Computed values

formula	theory	remark	result
Nb diffusion along the Σ17 (530)[001] symmetric tilt grain boundary in bcc Mo	r2SCAN	this method missed its lab check	relative energy of substitutional Nb, referenced to the most stable Nb state there 0.00 eV; E(Nb_Mo + V_Mo pair) − E(most stable Nb state there) 1.29 eV; relative energy of the Nb interstitial or interstitialcy, referenced to the most stable Nb state there 1.62 eV
Nb diffusion along the Σ7 (21-30)[0001] symmetric tilt grain boundary in hcp Ru	r2SCAN	this method missed its lab check	relative energy of substitutional Nb, referenced to the most stable Nb state there 0.00 eV; E(Nb_Ru + V_Ru pair) − E(most stable Nb state there) 1.25 eV; relative energy of the Nb interstitial or interstitialcy, referenced to the most stable Nb state there 1.10 eV